With HSE06, we obtain for a neutral missing vanadium atom (Va_V) (next to 4 Pd and 10 V) in PdV7 (#139) (in the vanadium-rich limit, using a cell of 32 atoms) (remark: doubtful: it includes the strain energy of another functional's geometry) a formation energy of 2.58 eV.

With vdW-DF-C09, we obtain for the neutral Zn self-interstitial (Zn_i) in Zn2Ir3La (#191) (36-atom supercell, referenced to the pure elements) (remark: doubtful: it includes the strain energy of another functional's geometry) a formation energy of -0.33 eV.